According to HSE06-D3(BJ)//r²SCAN+rVV10, the reaction O-H* + HfCpCl3 → O-HfCl3* + CpH (HfCpCl3 = trichloro(cyclopentadienyl)hafnium) at a full inhibitor layer of (dimethylamino)trimethylsilane (bound by SiMe3(NMe2) + H* → SiC3H9* + C2H7N; 2.8 per nm²) on a-SiO$_2$ (4.1 OH/nm²) (1.45 nm² of surface per supercell) (remark: not checked against measurements; a higher saddle may lie on the way; one patch of a glass that a learned potential made; the slab has a lower form) has a transition-state energy referenced to the reactants at infinite separation of 2.38 eV, an activation energy E$_a$ referenced to the adsorbed state of 3.04 eV and a transition-state destabilization by the inhibitor (positive if raised), inhibited minus uninhibited surface at their respective best sites of 2.36 eV.